formula & case & theory & remark & integrated IR absorption intensity per cell, polarised along the surface normal [km/mol] \\
\hline
α-cristobalite SiO2(101) with 4.9 single silanols per nm² & band of the bend of OH bonded to Si (mixed with the Si-O stretch of OH bonded to Si; motion of the slab's own bonds; 5 modes per cell) at the reacting site after the step O-SiMe3* + Si2Cl6 → O-Si(SiCl3)Cl2* + SiMe3Cl (earlier: SiMe3(NMe2) binds at O-H and loses NMe2 as HNMe2; SiCl3 = trichlorosilyl), 1.6 nm² cell & r²SCAN+rVV10 & not checked against measurements; the product may have lower forms & 300 \\